First-principles data

ScIn$_2$AlN$_4$ [C2/m, No. 12] was studied in PBEsol (remark: without LO-TO splitting), where its highest-frequency Γ mode without LO–TO splitting equals 618 cm⁻¹.